## TaMnRuGa (space group F-43m)
PET-OMat-S (machine-learned potential) results
remark: without LO-TO splitting
highest Γ-point phonon frequency: 230 cm-1

## Mg2TaN3 (space group C2/m)
optPBE-vdW results
remark: without LO-TO splitting
highest Γ-point phonon frequency: 699 cm-1